Calculated properties

Formula	Symmetry	System	Method	Calculated band gap [eV]
CoPdSn₆	R-3	-	optPBE-vdW	0.00
BaAsF	Cmcm	-	HSE12	0.00
Mg₃Sn₃Se₂Te₄	C2/m	-	r²SCAN	0.21
Ba₂PbTiO₆	Fm-3m	-	GW (G₀W₀@PBE)	2.55
Ge₃S₂Te₄	P3m1	on the lattice of Hf3S2Te4	MS-PBEl	0.00
C₁₆H₃₀Si₂	P-1	at 2 GPa	r²SCAN+D4	3.74
AgPS₃	Immm	-	HSE	2.26
YPt₂Ge₂	P4/nmm	-	vdW-DF-cx	0.00